First-principles data

formula  case  method  remark  result
Hf(NEt2)4 adsorbed on amorphous SiO2 with 4.1 Si-CH3 per nm²  undissociated, 0.34 molecules/nm²  HSE06-D3//r²SCAN+rVV10  not checked against measurements; one small patch, and a learned potential made the glass  adsorption energy, defined as E(adsorbate/surface) − E(surface) − E(free adsorbate) -0.95 eV
SiH$_{4}$ on 1 ML H-capped Ge(110) (one H atop each top Ge)  undissociated, 0.74 molecules/nm²  ωB97M-V//r²SCAN+rVV10  not checked against measurements  adsorption energy, defined as E(adsorbate/surface) − E(surface) − E(free adsorbate) -0.19 eV
SiH4 adsorbed on fluorinated α-Al2O3(0001), with 15.3 bridging F per nm²  coverage 0.73 per nm², intact  r²SCAN+rVV10  not checked against measurements  adsorption energy, defined as E(adsorbate/surface) − E(surface) − E(free adsorbate) -0.16 eV
MoCl$_{5}$/Mo(321)  -  RPBE//rev-vdW-DF2  the same calculation in rev-vdW-DF2 missed its lab check; some starts fell apart, so it may be short-lived  energy of adsorption (negative = exothermic) -4.84 eV; formation energy relative to Mo(s), HCl(g) and H$_{2}$(g) -5.33 eV
CF$_{2}$ adsorbed on F-terminated Si(100)-(2×1) with one F per dimer atom  undissociated, 0.85 molecules/nm²  ωB97M-V//r²SCAN+rVV10  not checked against measurements; at best metastable, as a reacted form is lower in r2SCAN+rVV10  adsorption energy, defined as E(adsorbate/surface) − E(surface) − E(free adsorbate) -0.35 eV
SiMe3Cl adsorbed on hydroxylated bixbyite In2O3(111), with 3.4 bridging OH per nm²  undissociated, 0.56 molecules/nm²  RPBE-D3//r²SCAN+rVV10  not checked against measurements; at best metastable, as a reacted form is lower in r2SCAN+rVV10  adsorption energy, defined as E(adsorbate/surface) − E(surface) − E(free adsorbate) -0.58 eV
AlHMe2 adsorbed on fluorinated monoclinic HfO2(-111), with 18.3 F per nm²  undissociated, 0.76 molecules/nm²  ωB97M-V//r²SCAN+rVV10  not checked against measurements; counts from the monomer, though the vapour can be largely dimers; the surface is metastable, as it has a lower form; at best metastable, as a reacted form is lower in r2SCAN+rVV10; a bond of the surface opens  adsorption energy, defined as E(adsorbate/surface) − E(surface) − E(free adsorbate) -1.74 eV
SiCl4 adsorbed on 4H-SiC(0001), with one H on each top Si atom  coverage 1.02 per nm², intact  rev-vdW-DF2//r²SCAN+rVV10  not checked against measurements  adsorption energy, defined as E(adsorbate/surface) − E(surface) − E(free adsorbate) -0.28 eV